DFT results

Crystal & Symmetry & Method & Volume [Å3/atom] \\
\hline
Hf2S3Se & #8 & PET-OMAD-S+D3(BJ) (machine-learned potential) & 20.9 \\
CoMnCs4S4 & #23 & MACE-MPA-0 (machine-learned potential) & 33.2 \\
ZnCdSiO4 & #74 & r²SCAN & 10.8 \\
Pt3Sr2BaSb3 & #155 & PET-MAD-S 1.6 (machine-learned potential) & 28.1 \\
Cd2ZnMgO4 & #38 & SCAN & 14.5 \\
SnZrBa2O6 & #123 & rigid-ion Morse (force field) & 14.4 \\
Ga4InAlP3As3 & #1 & r²SCAN & 22.4 \\
Sr2VTaO6 & P4/mmm & PBE & 12.8 \\